Calculated properties

r2SCAN+rVV10 gives the reaction SiMe2(tBu)(NMe2) → C8H20NSi* + H* (by C-H scission, with the H going to the surface's N; SiMe2(tBu)(NMe2) = (tert-butyl)(dimethylamino)dimethylsilane) on clean TiN (100) facet (slab cell with a surface area of 1.16 nm²) a newly formed H-N bond length in the product of 1.03 Å. r2SCAN+rVV10 gives the reaction benzotriazole → C6H4N3* + H* (by N-H scission, opening one of the surface's Si-N bonds) on amorphous Si3N4 with 4.3 NH2 and 4.3 NH per nm² (1.16 nm² cell) (remark: its edge-sharing tetrahedra may be unusually reactive; one patch of a glass that a learned potential made; the slab has a lower form) a newly formed H-N bond length in the product of 1.01 Å and a newly formed N-Si bond length in the product of 1.84 Å.